First-principles data

Compound & Functional & Result \\
\hline
P-6m2 WN(10-12) on P63cm YInO3(10-10) & r2SCAN+rVV10 & shortest nearest-neighbour distance across the interface 1.84 angstrom; dipole potential step across the interface 1.58 eV \\
film of tetragonal Cu$_{2}$CdSnS$_{4}$(001) on rhombohedral LaAlO$_{3}$(01$\bar{1}$2) & r2SCAN+rVV10 & shortest nearest-neighbour distance across the interface 1.87 angstrom \\
film of tetragonal NbRu(111) on tetragonal InGaAs$_{2}$(001) [zincblende (100)] & r2SCAN+rVV10 & shortest nearest-neighbour distance across the interface 2.43 angstrom; dipole potential step across the interface 0.37 eV \\
film of orthorhombic YGe(010) on cubic Xe(110) & r2SCAN+rVV10 & shortest nearest-neighbour distance across the interface 3.41 angstrom; dipole potential step across the interface 0.83 eV \\
film of cubic Fe(110) on cubic CuI(110) & r2SCAN+rVV10 & shortest nearest-neighbour distance across the interface 2.38 angstrom; dipole potential step across the interface 1.07 eV \\
Cmc21 WP2(010) on F-43m InAs(100) & r2SCAN+rVV10 & shortest nearest-neighbour distance across the interface 2.26 angstrom; dipole potential step across the interface 0.03 eV \\
P63/mcm Hf5Ge3(10-10) on P213 FeSi(110) & r2SCAN+rVV10 & shortest nearest-neighbour distance across the interface 2.46 angstrom; dipole potential step across the interface -1.22 eV \\
film of cubic LaPd$_{3}$(111) on SiO$_{2}$(101) [P4$_{1}$2$_{1}$2] & r2SCAN+rVV10 & shortest nearest-neighbour distance across the interface 2.27 angstrom; dipole potential step across the interface -3.43 eV \\
P63/mmc Tc(0001) on R-3m YOF(0001) & r2SCAN+rVV10 & shortest nearest-neighbour distance across the interface 2.35 angstrom; dipole potential step across the interface 1.06 eV \\
Pmmn Cu3Ge(100) on 4H SiC(10-10) & r2SCAN+rVV10 & shortest nearest-neighbour distance across the interface 1.98 angstrom; dipole potential step across the interface -0.15 eV \\
film of cubic Cs(110) on orthorhombic Na$_{2}$PtO$_{2}$(001) & r2SCAN+rVV10 & shortest nearest-neighbour distance across the interface 3.03 angstrom; dipole potential step across the interface 0.89 eV \\
film of orthorhombic HfGe$_{2}$(010) on cubic BN(110) & r2SCAN+rVV10 & shortest nearest-neighbour distance across the interface 2.18 angstrom; dipole potential step across the interface -0.96 eV \\